Simulation summary

We ran DFT-r2SCAN on MgMn3N (Pm-3m) and found that its volume is 13.0 Å³/atom.
When Co2FeGe2 (Pmma) is calculated with DFT-r2SCAN, the volume is 12.6 Å³/atom.
We ran r2SCAN+rVV10 on InSiAs (Imm2) and found that its volume is 25.1 Å³/atom.
When InBa2HO3 (P4/nmm) is calculated with DFT-HSE06, the volume is 17.6 Å³/atom.
When Ba2GeAs4 (I-42d) is calculated with r2SCAN+rVV10, the volume is 29.4 Å³/atom.
When ordered Hg0.25Cd0.5Zn0.25Sb (P21) is calculated with DFT-HSE06, the volume is 28.3 Å³/atom.
When InHgNi2 (Fm-3m) is calculated with DFT-PBEsol, the volume is 14.8 Å³/atom.
When Hf3SiO8 (I-42m) is calculated with DFT-r2SCAN, the volume is 10.6 Å³/atom.
When Hf3NH2 (R-3m) is calculated with DFT-PBEsol, the volume is 11.9 Å³/atom.
When ordered MnGe0.5Si0.5 (P21) is calculated with DFT-r2SCAN, the volume is 12.6 Å³/atom.
When As2Te2Se (R-3m) is calculated with r2SCAN+rVV10, the volume is 26.7 Å³/atom.
We ran DFT-r2SCAN on CaMg3Co2H12 (P-4m2) and found that its volume is 7.6 Å³/atom.
When lutetium tritelluride (Cmcm) is calculated with r2SCAN+rVV10, the volume is 29.1 Å³/atom.
We ran DFT-r2SCAN on Na4C4As (R-3m) and found that its volume is 19.1 Å³/atom.
We ran DFT-r2SCAN on Ca2OBr2 (P21/m) and found that its volume is 26.2 Å³/atom.
When PbRh3Ge2 (P-62m) is calculated with DFT-r2SCAN, the volume is 17.6 Å³/atom.